We ran r²SCAN+rVV10 on Ge:Hf<sub>0.75</sub>Zr<sub>0.25</sub>O<sub>2</sub> in the antipolar Pbca phase, 6.25 cation% Ge (fully relaxed, single Hf<sub>23</sub>Zr<sub>7</sub>Ge<sub>2</sub>O<sub>64</sub> SQS) and found that its effective coordination number around Ge is 5.7, its average bond length of Ge is 1.946 Å, its effective coordination number around Hf is 6.8, its average bond length of Hf is 2.131 Å, its effective coordination number around Zr is 6.8 and its average bond length of Zr is 2.145 Å.